First-principles data

compound	symmetry	system	theory	remark	result	experiment
diamond (carbon)	-	P(C)-P(C) associate	DFT-HSE06	P_C–P_C(0) is lower with its parts further apart; P_C–P_C(-1) is lower with its parts further apart	acceptor ionization energy (-1/0) 4.97 eV; trap depth Ec − Et (-1/0) 0.33 eV	-
monoclinic ReBa₂LiN₄	P2₁/m	point defect Mn(Li)	r2SCAN with HSE06 band edges	further charges may be stable	trap level Et − Ev (+2/+3) 0.42 eV; trap level Et − Ev (+1/+2) 0.54 eV; donor ionization energy (0/+1) 0.17 eV	-
monoclinic TiCu₂Te₃	C2/m	point defect Hᵢ	DFT-HSE06	-	trap level Et − Ev (0/+1) 0.01 eV; donor ionization energy (0/+1) 0.39 eV; acceptor ionization energy (-1/0) 0.01 eV; trap depth Ec − Et (-1/0) 0.38 eV	-
petedunnite (ZnCaSi₂O₆)	-	point defect v(Si)	DFT-HSE06	-	trap level Et − Ev (+1/+2) 0.49 eV	-
rhombohedral NiMgLa₂O₆	R-3	point defect v(La)	DFT-HSE06	further charges may be stable	trap level Et − Ev (-1/+1) 0.68 eV; trap depth Ec − Et (-1/+1) 1.99 eV; trap level Et − Ev (-2/-1) 0.93 eV; trap depth Ec − Et (-2/-1) 1.74 eV	-
diamond cubic Si	Fd-3m	S on Si's site	DFT-HSE06	further charges may be stable	trap level Et − Ev (+1/+2) 0.42 eV; trap depth Ec − Et (+1/+2) 0.72 eV; trap level Et − Ev (0/+1) 0.85 eV; donor ionization energy (0/+1) 0.30 eV	Si (Fd-3m): defect level below the conduction band 318 meV (for S, double donor, first donor level (0/+)), defect level below the conduction band 613.5 meV (for S, double donor, +/2+, isolated, ground state 1s(A1)), defect level below the conduction band 0.3 eV (for S, donor, dilute sulfur doping), defect level below the conduction band 0.61 eV (for S, donor)
orthorhombic platinum tetrafluoride	Fdd2	point defect S(F), Wyck. 16b, frac. coords. 0.12 0.09 0.26	r2SCAN with HSE06 band edges	-	acceptor ionization energy (-1/0) 3.06 eV; trap depth Ec − Et (-1/0) 0.37 eV	-
orthorhombic Ga₆Ba₂O₁₁	Pnnm	point defect v(Ba), Wyckoff position 4g (0.03, 0.15, 0)	DFT-HSE06	further charges may be stable	trap level Et − Ev (0/+2) 0.13 eV; trap depth Ec − Et (0/+2) 4.41 eV; acceptor ionization energy (-1/0) 0.46 eV; trap depth Ec − Et (-1/0) 4.08 eV	-
orthorhombic AuYBaS₃	Cmcm	point defect v(Y)	DFT-HSE06	By its imaginary polar vibration the perfect crystal would distort at 0 K, and these numbers are for the undistorted form	trap level Et − Ev (-2/-1) 0.52 eV; trap depth Ec − Et (-2/-1) 1.96 eV	-
monazite-type bismuth(III) phosphate	P2₁/c	point defect Oᵢ	r2SCAN with HSE06 band edges	-	trap level Et − Ev (+1/+2) 1.07 eV; trap depth Ec − Et (+1/+2) 4.25 eV; trap level Et − Ev (0/+1) 1.08 eV; donor ionization energy (0/+1) 4.24 eV	-
glassy In₀.₄O₀.₆	-	point defect N(O), average over sites	DFT-HSE06	this method failed its lab check; a learned potential made the glass	trap level Et − Ev (0/+1) 1.94 eV; donor ionization energy (0/+1) 0.18 eV; acceptor ionization energy (-1/0) 1.55 eV; trap depth Ec − Et (-1/0) 0.57 eV; trap level Et − Ev (-1/+1) 1.74 eV; trap depth Ec − Et (-1/+1) 0.38 eV	-
2H-MoS2	P63/mmc	Ta on Mo's site next to interstitial H	DFT-r2SCAN	at or just beyond a band edge in HSE06	acceptor ionization energy (-1/0) 1.11 eV	-
normal spinel Mg2TiO4	Fd-3m	Mg vacancy	DFT-HSE06	-	trap level Et − Ev (+3/+4) 0.15 eV; trap depth Ec − Et (+3/+4) 6.15 eV; acceptor ionization energy (-1/0) 1.46 eV; trap depth Ec − Et (-1/0) 4.84 eV	-
rhombohedral indium gallium zinc oxide	R3m	point defect Ta(Ga)	r2SCAN with HSE06 band edges	further charges may be stable	trap level Et − Ev (0/+1) 2.98 eV	-
CuAu-ordered GaAs₀.₅P₀.₅	P-4m2	point defect Asᵢ	DFT-HSE06	-	trap level Et − Ev (0/+1) 0.87 eV; donor ionization energy (0/+1) 1.02 eV	-
Cu2MgGeTe4	I-42m	Nd on Cu's site	DFT-HSE06	further charges may be stable; 4f levels left out	trap level Et − Ev (0/+2) 0.41 eV; trap depth Ec − Et (0/+2) 0.47 eV	-
beta-Mo₂NdRbO₈	-	point defect Oᵢ	r2SCAN with HSE06 band edges	4f levels left out	trap level Et − Ev (+1/+2) 1.19 eV	-
cubic gallium(III) arsenide	-	point defect Mn(Ga)	r2SCAN with HSE06 band edges	-	acceptor ionization energy (-1/0) 0.24 eV; trap depth Ec − Et (-1/0) 1.11 eV	GaAs (F-43m): defect level above the valence band 0.113 eV (for Mn, acceptor), defect level above the valence band 0.109 eV (for Mn, acceptor)
BiZn2VO6	P-1	Bi on Zn's site, site 2i at 0.28 0.91 0.59	r2SCAN with HSE06 band edges	further charges may be stable	trap level Et − Ev (+2/+3) 0.90 eV	-
glassy Ge₀.₃₃₃₃O₀.₆₆₆₇	-	point defect Cᵢ, average over sites	DFT-HSE06	this method failed its lab check; a learned potential made the glass	trap level Et − Ev (0/+2) 2.91 eV; trap depth Ec − Et (0/+2) 2.31 eV	-
tetragonal ZnLa₂BaS₅	I4/mcm	point defect v(Ba)	r2SCAN with HSE06 band edges	further charges may be stable	trap level Et − Ev (0/+2) 0.28 eV; trap depth Ec − Et (0/+2) 2.05 eV	-
melilite-type barium magnesium disilicate	-	point defect v(O), Wyckoff 4e, x = 0.36, y = 0.86, z = 0.75	DD-RSH-CAM	further charges may be stable	trap level Et − Ev (0/+1) 4.81 eV; donor ionization energy (0/+1) 3.73 eV	-
orthorhombic NiBaO₂	Cmcm	point defect v(O)	DFT-HSE06	-	trap level Et − Ev (0/+1) 0.98 eV; donor ionization energy (0/+1) 1.70 eV; acceptor ionization energy (-1/0) 1.95 eV; trap depth Ec − Et (-1/0) 0.73 eV	-
monoclinic IrSbAs	P2₁/c	point defect Se(As)	DD-RSH-CAM	further charges may be stable	trap level Et − Ev (-1/+1) 0.67 eV; trap depth Ec − Et (-1/+1) 0.42 eV	-
monoclinic As₂TeSe₂	C2/m	point defect Mn(As), 4i position, fractional coordinates 0.3, 0, 0.86	DFT-HSE06	-	acceptor ionization energy (-1/0) 0.07 eV; trap depth Ec − Et (-1/0) 0.92 eV	-